quartz (SiO2) (P3_221), copper at the silicon position, charge +1, spin 2, about C2 symmetry, nucleus: O with 2 Si at 1.59 to 1.63 Å, 4.22 Å from the atom with the most spin, mean of 2 alike by DD-PBE0 on HSE06 geometries (remark: a lower, rearranged state exists) → ¹⁷O Fermi contact term -2.18 MHz, uniaxial hyperfine constant b of the oxygen-17 nucleus (A∥ = a + 2b) -1.30 MHz, ¹⁷O quadrupole coupling constant -5.32 MHz, Voronoi spin population of the atom 0.024 electrons